DFT results

crystal	space group	method	remark	mixing energy relative to La₄PtPd₃ and La₄PtNi₃ in the Pmm2 structure [meV per atom]
La₄PtNi₂Pd	Pmm2	optB88-vdW	doubtful: it includes the strain energy of another functional's geometry	7.086